First-principles data

## AgRhBr₄ (space group C2/m)
r2SCAN+rVV10 results
me*: 1.40 m₀

## SiO2 (space group Imma)
r2SCAN results
me*: 0.69 m₀
expt.: SiO2 (amorphous): electron mass 0.5 m_e (film, tunnelling effective mass, thermally grown thin oxide, Fowler-Nordheim tunnelling)

## FeZrF₆ (space group P1̄)
r2SCAN+U results
me*: 9.60 m₀

## Cs2SnAs2S6 (space group P-3m1)
r2SCAN+rVV10 results
me*: 0.25 m₀

## TlAgF₅ (space group Immm)
r2SCAN results
me*: 2.00 m₀

## LaTi(PO₄)₂ (space group C2)
r2SCAN+U results
me*: 23.00 m₀

## NdClF2 (space group Cmcm)
r2SCAN results
me*: 0.94 m₀

## SrPbMnBr₆ (space group P3̄1c)
r2SCAN+U+rVV10 results
me*: 0.72 m₀

## V₄Co₅Sb₅ (space group I4̄)
r2SCAN results
me*: 2.10 m₀

## ScInF₆ (space group R3̄)
r2SCAN results
me*: 0.72 m₀

## C₁₂H₁₂Cl₂N₂O₃ (space group P1̄)
r2SCAN+rVV10 results
me*: 36.00 m₀

## Cs₂PbPuSe₄ (space group P2/m)
r2SCAN+rVV10 results
me*: 6.80 m₀

## C₁₈H₁₆N₂O₂ (space group P1̄)
r2SCAN+rVV10 results
me*: 19.00 m₀

## BaIn(BF₄)F₂ (space group P1)
r2SCAN results
me*: 0.89 m₀

## RaB2C2 (space group I4/mcm)
r2SCAN results
me*: 0.75 m₀

## Hf₂NiRuSb₂ (space group I4̄2d)
r2SCAN results
me*: 0.74 m₀

## C₁₉H₁₁N₃ (space group P1̄)
r2SCAN+rVV10 results
me*: 24.00 m₀

## CsEuBi (space group P4/nmm)
r2SCAN+rVV10 results
me*: 0.39 m₀

## CaInNbO5 (space group C2/c)
r2SCAN results
me*: 0.63 m₀

## CsK₄I₅ (space group Immm)
r2SCAN+rVV10 results
me*: 0.35 m₀

## C₂₂H₂₆O₆S (space group Amm2)
r2SCAN+rVV10 results
me*: 9.50 m₀

## GaSBr (space group Pca21)
r2SCAN+rVV10 results
me*: 0.45 m₀

## SrCaVF₆ (space group P3̄1c)
r2SCAN+U results
me*: 0.57 m₀

## K₂SeS₅ (space group P1)
r2SCAN+rVV10 results
me*: 1.40 m₀

## Ca₃CdCl₈ (space group R3̄m)
r2SCAN+rVV10 results
me*: 0.53 m₀

## FrAs₄O₆At (space group P6/mmm)
r2SCAN+rVV10 results
me*: 0.39 m₀

## TbBiNi₂O₆ (space group R3)
r2SCAN+U results
me*: 0.53 m₀

## LaCo₃Cr₄O₁₂ (space group Im3̄)
r2SCAN+U results
me*: 41.00 m₀

## AsPO5 (space group P212121)
r2SCAN results
me*: 0.53 m₀

## Li₂UV₂S₆ (space group C2/m)
r2SCAN results
me*: 4.20 m₀

## Rb2NaAlO3 (space group C2/m)
r2SCAN results
me*: 0.42 m₀

## RbTl₂SbO₄ (space group Cm)
r2SCAN results
me*: 0.75 m₀